Calculated properties

trigonal NaRhSe2 (sodium rhodium selenide) (space group P-3m1) by HSE06 → calculated band-gap energy 1.56 eV
defect chalcopyrite ZnIn2Te4 by GW (G₀W₀@r²SCAN) → calculated band-gap energy 1.94 eV [measured: band gap 1.4 eV (indirect, photoconductivity)]
triclinic C12H24MnN10O8 (space group P-1) by HSE06 → calculated band-gap energy 3.54 eV
orthorhombic Cu3TaSe2S2 (space group Cmm2) by HSE06 → calculated band-gap energy 2.60 eV